Computed values

collision-limit rate theory on r2SCAN-D4//ωB97X-D3(BJ) predicts that the gas-phase protolysis Mo(OH)3Cl + H2O → Mo(OH)4 + HCl (remark: the same calculation in ωB97M-V missed its lab check on rates; no saddle was found, and the real rate may be far lower) has a log10 of an upper bound on the high-pressure-limit rate coefficient in cm³ molecule⁻¹ s⁻¹ at 100 °C of -18.8, a log10 of an upper bound on the high-pressure-limit rate coefficient in cm³ molecule⁻¹ s⁻¹ at 200 °C of -16.7, a log10 of an upper bound on the high-pressure-limit rate coefficient in cm³ molecule⁻¹ s⁻¹ at 300 °C of -15.2 and a log10 of an upper bound on the high-pressure-limit rate coefficient in cm³ molecule⁻¹ s⁻¹ at 400 °C of -14.2.
collision-limit rate theory on PW6B95-D3(BJ)//ωB97X-D3(BJ) gives the homogeneous gas reaction in which Pt(CH3)2(CO) oxidatively adds GeH4 to afford PtH(GeH3)(CH3)2(CO) (remark: the same calculation in ωB97M-V missed its lab check on rates; no saddle was found, and the real rate may be far lower; a species has a lower, rearranged form; may be far slower at low pressure; the bond is only partly broken in the product) a log10 of an upper bound on the high-pressure-limit rate coefficient in cm³ molecule⁻¹ s⁻¹ at 100 °C of -9.5, a log10 of an upper bound on the high-pressure-limit rate coefficient in cm³ molecule⁻¹ s⁻¹ at 200 °C of -9.5, a log10 of an upper bound on the high-pressure-limit rate coefficient in cm³ molecule⁻¹ s⁻¹ at 300 °C of -9.5 and a log10 of an upper bound on the high-pressure-limit rate coefficient in cm³ molecule⁻¹ s⁻¹ at 400 °C of -9.4.
collision-limit rate theory on r2SCAN-D4//ωB97X-D3(BJ) gives the gas-phase protolysis YCl3 + CH3OH → Y(CH3O)Cl2 + HCl (remark: the same calculation in ωB97M-V missed its lab check on rates; no saddle was found, and the real rate may be far lower; the pair may be trapped as a complex) a log10 of an upper bound on the high-pressure-limit rate coefficient in cm³ molecule⁻¹ s⁻¹ at 100 °C of -13.6, a log10 of an upper bound on the high-pressure-limit rate coefficient in cm³ molecule⁻¹ s⁻¹ at 200 °C of -12.7, a log10 of an upper bound on the high-pressure-limit rate coefficient in cm³ molecule⁻¹ s⁻¹ at 300 °C of -12.1 and a log10 of an upper bound on the high-pressure-limit rate coefficient in cm³ molecule⁻¹ s⁻¹ at 400 °C of -11.7.
collision-limit rate theory on PW6B95-D3(BJ)//ωB97X-D3(BJ) predicts that the gas-phase ligand exchange VCl4 + BH3 → VHCl3 + BH2Cl (remark: not checked against measurements; no saddle was found, and the real rate may be far lower; a second search found a slower path, over a saddle) has a log10 of an upper bound on the high-pressure-limit rate coefficient in cm³ molecule⁻¹ s⁻¹ at 100 °C of -11.8, a log10 of an upper bound on the high-pressure-limit rate coefficient in cm³ molecule⁻¹ s⁻¹ at 200 °C of -10.8, a log10 of an upper bound on the high-pressure-limit rate coefficient in cm³ molecule⁻¹ s⁻¹ at 300 °C of -10.2 and a log10 of an upper bound on the high-pressure-limit rate coefficient in cm³ molecule⁻¹ s⁻¹ at 400 °C of -9.7.
collision-limit rate theory on PBE0-D3(BJ)//ωB97X-D3(BJ) predicts that the gas-phase ligand exchange TiHCpCl2 + BH3 → TiH2CpCl + BH2Cl (remark: not checked against measurements; no saddle was found, and the real rate may be far lower; the pair may be trapped as a complex) has a log10 of an upper bound on the high-pressure-limit rate coefficient in cm³ molecule⁻¹ s⁻¹ at 100 °C of -21.2, a log10 of an upper bound on the high-pressure-limit rate coefficient in cm³ molecule⁻¹ s⁻¹ at 200 °C of -18.4, a log10 of an upper bound on the high-pressure-limit rate coefficient in cm³ molecule⁻¹ s⁻¹ at 300 °C of -16.6 and a log10 of an upper bound on the high-pressure-limit rate coefficient in cm³ molecule⁻¹ s⁻¹ at 400 °C of -15.3.
collision-limit rate theory on r2SCAN-D4//ωB97X-D3(BJ) predicts that the protonolysis reaction HfHCl3(g) + H2(g) → HfH2Cl2(g) + HCl(g) (remark: the same calculation in ωB97M-V missed its lab check on rates; no saddle was found, and the real rate may be far lower) has a log10 of an upper bound on the high-pressure-limit rate coefficient in cm³ molecule⁻¹ s⁻¹ at 100 °C of -37.1, a log10 of an upper bound on the high-pressure-limit rate coefficient in cm³ molecule⁻¹ s⁻¹ at 200 °C of -30.9, a log10 of an upper bound on the high-pressure-limit rate coefficient in cm³ molecule⁻¹ s⁻¹ at 300 °C of -26.8 and a log10 of an upper bound on the high-pressure-limit rate coefficient in cm³ molecule⁻¹ s⁻¹ at 400 °C of -23.9.